Calculated properties

At the r²SCAN+rVV10 shifted to the HSE06 gap level, PtH₁₄C₁₀O₄ (space group #2) shows a real part of the refractive index at 589 nm with the electric field 55° off the a axis of 1.61, a n at 589 nm along the indicatrix axis 18° from the crystallographic c axis of 1.97 and an index of refraction at 29° to the b-axis for a wavelength of 589 nm of 1.98.
At the r²SCAN shifted to the HSE06 gap level, silver palladium tin fluoride (Ag₂PdSnF₈) (space group #2) shows an index of refraction at 43° to the b-axis for a wavelength of 589 nm of 1.61, a n at 589 nm along the indicatrix axis 23° from the crystallographic c axis of 1.67 and a real part of the refractive index at 589 nm with the electric field 48° off the a axis of 1.90.
According to r²SCAN+rVV10 shifted to the HSE06 gap, W3MoTe4Se4 (space group P3m1) has a n_o(589 nm) of 4.70 and a c-axis refractive index at 589 nm of 3.63.
At the r²SCAN shifted to the HSE06 gap level, Sr2O(CN2) (space group R-3m) shows a n_o(589 nm) of 1.72 and a c-axis refractive index at 589 nm of 2.08.
At the r²SCAN shifted to the HSE06 gap level, cesium thallium titanium fluoride (CsTlTiF₆) (space group #149) shows a n_o(589 nm) of 1.59 and a c-axis refractive index at 589 nm of 1.55.
According to r²SCAN+U shifted to the HSE06 gap, titanium vanadium oxide (TiVO₄) (space group #6) has a n at 589 nm along the indicatrix axis 17° from the crystallographic c axis of 2.32, an index of refraction for b-polarized light (589 nm) of 2.41 and a real part of the refractive index at 589 nm with the electric field 16° off the a axis of 2.53.
At the r²SCAN+U shifted to the HSE06 gap level, erbium manganese oxide (ErMn₂O₅) (space group #55) shows a refractive index along the a axis at 589 nm of 2.25, an index of refraction for b-polarized light (589 nm) of 2.38 and a c-axis refractive index at 589 nm of 2.43.
According to r²SCAN+rVV10 shifted to the HSE06 gap, cesium lutetium beryllium selenide (CsLuBeSe₃) (space group #63) has a refractive index along the a axis at 589 nm of 2.41, an index of refraction for b-polarized light (589 nm) of 2.28 and a c-axis refractive index at 589 nm of 2.40.
At the r²SCAN+rVV10 shifted to the HSE06 gap level, SrMnGe₂S₆ (space group #15) shows an index of refraction for b-polarized light (589 nm) of 2.48, a n(589 nm) for E ⊥ bc of 2.50 and a c-axis refractive index at 589 nm of 2.59.
According to r²SCAN+U shifted to the HSE06 gap, BaTi₂(P₂O₇)₂ (space group #15) has a real part of the refractive index at 589 nm with the electric field 47° off the a axis of 1.70, an index of refraction for b-polarized light (589 nm) of 1.70 and a n at 589 nm along the indicatrix axis 34° from the crystallographic c axis of 1.73.
At the r²SCAN shifted to the HSE06 gap level, strontium lanthanum hafnium oxide (SrLa₂HfO₆) (space group #146) shows a n_o(589 nm) of 2.01 and a c-axis refractive index at 589 nm of 1.97.
At the r²SCAN+rVV10 shifted to the HSE06 gap level, Rb₂PuO₂Br₄ (space group #12) shows a n at 589 nm along the indicatrix axis 42° from the crystallographic c axis of 1.82, a real part of the refractive index at 589 nm with the electric field 41° off the a axis of 1.95 and an index of refraction for b-polarized light (589 nm) of 2.04.
At the r²SCAN+rVV10 shifted to the HSE06 gap level, Cu₂HgSiTe₂Se₂ (space group #42) shows a refractive index along the a axis at 589 nm of 3.35, an index of refraction for b-polarized light (589 nm) of 3.68 and a c-axis refractive index at 589 nm of 3.62.
At the r²SCAN shifted to the HSE06 gap level, KSr2IO6 (space group P21/c) shows a n at 589 nm along the indicatrix axis 22° from the crystallographic c axis of 1.76, an index of refraction for b-polarized light (589 nm) of 1.78 and a real part of the refractive index at 589 nm with the electric field 12° off the a axis of 1.78.
According to r²SCAN+U shifted to the HSE06 gap, Sr4Fe3IrO12 (space group P4/m) has a n_o(589 nm) of 3.08 and a c-axis refractive index at 589 nm of 2.63.
At the r²SCAN shifted to the HSE06 gap level, thallium vanadium oxide (TlVO₃) (space group #57) shows a refractive index along the a axis at 589 nm of 2.25, an index of refraction for b-polarized light (589 nm) of 2.29 and a c-axis refractive index at 589 nm of 2.10.
According to r²SCAN+rVV10 shifted to the HSE06 gap, C₁₃H₁₀FNO (space group #2) has a principal refractive index at 589 nm approximately along b* of 1.61, a real part of the refractive index at 589 nm with the electric field 8° off the a axis of 1.92 and a n at 589 nm along the indicatrix axis 18° from the crystallographic c axis of 2.12.
At the r²SCAN shifted to the HSE06 gap level, barium terbium neptunium oxide (BaTbNpO₆) (space group #163) shows a n_o(589 nm) of 2.07 and a c-axis refractive index at 589 nm of 1.93.
According to r²SCAN+rVV10 shifted to the HSE06 gap, C₄H₆LiN₃O₆ (space group #2) has an index of refraction at 44° to the b-axis for a wavelength of 589 nm of 1.45, a n at 589 nm along the indicatrix axis 41° from the crystallographic c axis of 1.80 and an index of refraction at 46° to the b-axis for a wavelength of 589 nm of 1.85.
At the r²SCAN shifted to the HSE06 gap level, sodium lead ruthenium oxide (Na₂PbRu₃O₈) (space group #160) shows a n_o(589 nm) of 2.95 and a c-axis refractive index at 589 nm of 2.38.
According to r²SCAN+rVV10 shifted to the HSE06 gap, rubidium lithium aluminum arsenide (Rb₂LiAlAs₂) (space group #72) has a refractive index along the a axis at 589 nm of 2.82, an index of refraction for b-polarized light (589 nm) of 2.75 and a c-axis refractive index at 589 nm of 2.92.
According to r²SCAN+rVV10 shifted to the HSE06 gap, C₉H₆IN (space group #14) has an index of refraction for b-polarized light (589 nm) of 1.83, a real part of the refractive index at 589 nm with the electric field 10° off the a axis of 2.10 and a n at 589 nm along the indicatrix axis 20° from the crystallographic c axis of 2.24.
At the r²SCAN+rVV10 shifted to the HSE06 gap level, SrPuO₂I (space group #11) shows an index of refraction at 589 nm approximately perpendicular to the bc-plane of 1.99, a n at 589 nm along the indicatrix axis 5° from the crystallographic c axis of 2.03 and an index of refraction for b-polarized light (589 nm) of 2.08.
At the r²SCAN shifted to the HSE06 gap level, radium palladium hydride (Ra₂PdH₆) (space group #64) shows a refractive index along the a axis at 589 nm of 2.20, an index of refraction for b-polarized light (589 nm) of 2.51 and a c-axis refractive index at 589 nm of 2.51.
At the r²SCAN+U shifted to the HSE06 gap level, chromium hafnium vanadium oxide (CrHfVO₆) (space group #102) shows a n_o(589 nm) of 2.99 and a c-axis refractive index at 589 nm of 3.12.
At the r²SCAN+U shifted to the HSE06 gap level, MnFe₂(PO₄)₂·2H₂O (space group #2) shows an index of refraction at 32° to the b-axis for a wavelength of 589 nm of 1.73, a real part of the refractive index at 589 nm with the electric field 43° off the a axis of 1.75 and an index of refraction at 61° to the b-axis for a wavelength of 589 nm of 1.76.
According to r²SCAN+U shifted to the HSE06 gap, manganese zirconium oxide (MnZrO₄) (space group #13) has an index of refraction for b-polarized light (589 nm) of 2.45, a n at 589 nm along the indicatrix axis 39° from the crystallographic c axis of 2.47 and a real part of the refractive index at 589 nm with the electric field 48° off the a axis of 2.62.
At the r²SCAN+rVV10 shifted to the HSE06 gap level, barium phosphide (Ba₅P₄) (space group #64) shows a refractive index along the a axis at 589 nm of 3.79, an index of refraction for b-polarized light (589 nm) of 3.64 and a c-axis refractive index at 589 nm of 3.89.
At the r²SCAN+rVV10 shifted to the HSE06 gap level, SrPb4S5 (space group Immm) shows a refractive index along the a axis at 589 nm of 3.86, an index of refraction for b-polarized light (589 nm) of 4.11 and a c-axis refractive index at 589 nm of 3.78.
At the r²SCAN+U shifted to the HSE06 gap level, Ti₃V₂Sb(PO₄)₆ (space group #146) shows a n_o(589 nm) of 1.90 and a c-axis refractive index at 589 nm of 2.22.
At the r²SCAN+rVV10 shifted to the HSE06 gap level, αII-VO(PO₄) shows a n_o(589 nm) of 2.17 and a c-axis refractive index at 589 nm of 2.06.
According to r²SCAN shifted to the HSE06 gap, tetragonal LaOF (space group P4/nmm) has a n_o(589 nm) of 1.84 and a c-axis refractive index at 589 nm of 1.79.